DFT results

Calculations on the reaction N-H* + SiMe3(NMe2) → N-SiMe3* + HNMe2 (SiMe3(NMe2) = (dimethylamino)trimethylsilane) on (001)-oriented monoclinic HfO₂ with an aminated surface of 3.8 NH₂ bridges and 3.8 OH bridges per nm² (1.06 nm² cell) with r2SCAN+rVV10 (remark: the slab has a lower form) yield a Si–N bond length of the newly formed bond in the product of 1.75 Å. With r2SCAN+rVV10, we obtain for the reaction SiMe3(NMe2) → SiMe3* + NMe2* (opening one of the surface's Si-N bonds; SiMe3(NMe2) = (dimethylamino)trimethylsilane) on amorphous Si3N4 with 4.3 F and 4.3 NH per nm² (1.16 nm² cell) (remark: its edge-sharing tetrahedra may be unusually reactive; one patch of a glass that a learned potential made; the slab has a lower form) a length of the new Si-N bond in the product (shorter of two) of 1.71 Å and a length of the new Si-N bond in the product (longer of two) of 1.75 Å. Calculations on the etch step (*O)2SiF2 + NH3(g) → (*O)SiF2(NH2) + *OH (NH3 breaking the Si-O back bond; once the site has reacted with 1 HF) on α-cristobalite SiO2(101) with 4.9 single silanols per nm² (1.63 nm² cell) with r2SCAN+rVV10 yield a new Si-N bond length in the product of 1.68 Å and a new O-H bond length in the product of 0.96 Å. With r2SCAN+rVV10, we obtain for the reaction OH* + aniline → NHPh* + H2O on (0001)-oriented 4H-SiC whose topmost Si atoms each carry one OH (0.98 nm² cell) (remark: on the hexagonally stacked one of this polytype's two terraces) a Si–N bond length of the newly formed bond in the product of 1.75 Å.